Calculated properties

Al2In3P3Sb2 (Imm2)
functional: TM
enthalpy of formation: -0.14 eV per atom